{"formula": "bare TiN(100)", "case": "reaction MoCl5 → MoCl4* + Cl* at a full inhibitor layer of isopropanol (bound by iPrOH → C3H7O* + ½ H2; 5.0 per nm²), 1.78 nm² cell, gas at 10 Pa", "xc": "transition-state theory on optB88-vdW//r2SCAN+rVV10", "remark": "not checked against measurements; a product has no bond to the surface, and might desorb; each molecule is taken to wait as the bound ion; from a constrained structure, not a true saddle; with estimated vibrations", "log10(k_−1/s⁻¹) for the reverse step at 400 °C": 8.9}
{"formula": "dried amorphous SiO2 with 1.4 × 10¹⁴ free OH/cm² and strained, exposed surface Si", "case": "reaction O-H* + Ru(tmm)(CO)3 → O-Ru(CO)3(tmm·H)* (Ru(tmm)(CO)3 = tricarbonyl(trimethylenemethane)ruthenium) at a full inhibitor layer of butanethiol (bound by BuSH → C4H9S* + H*; 0.7 per nm²), at a gas pressure of 10 Pa, in a 1.45 nm² simulation cell", "xc": "transition-state theory on HSE06-D3(BJ)//r2SCAN+rVV10", "remark": "not checked against measurements; from a constrained structure, not a true saddle; one patch of a glass that a learned potential made; the slab has a lower form; the true top may be higher; with estimated vibrations", "log10(k_−1/s⁻¹) for the reverse step at 250 °C": 0.5}